According to r2SCAN+rVV10 on rescaled PBEsol geometries, the solute Sb on the (111) surface of Cu in Fm-3m (unreconstructed, with the B step (close-packed, with a triangular microfacet), on the vicinal (332) surface with terraces 11.7 Å wide, one Sb per 7.6 Å of step, relative to Sb in place of a top-layer Cu atom in the terrace's middle) (remark: not checked against measurements; sensitive to the k-mesh) has a substitutional site energy at a step-edge Cu position of -0.46 eV, a site energy of the solute embedded in the lower terrace in place of a top-layer copper atom at the step foot of 1.15 eV, a site energy of the solute adsorbed at the step, with a bulk reservoir for the extra copper atom of -0.17 eV and an energy of the terrace adatom site, with the extra Cu atom at its bulk chemical potential of 0.53 eV.